Calculated properties

| Formula | Method | Log10 of the forward rate constant in s⁻¹ (200 °C) | Log10 of the forward rate constant in s⁻¹ (300 °C) | Log10 of the forward rate constant in s⁻¹ (400 °C) | Log10 of the backward rate constant in s⁻¹ (300 °C, per site at unit coverages) |
|---|---|---|---|---|---|
| decomposition of adsorbed CCO to adsorbed CO and adsorbed atomic carbon on the Ru(10-15) surface | harmonic transition-state theory on RPBE//rev-vdW-DF2 | 9.6 | 10.4 | 10.9 | 7.1 |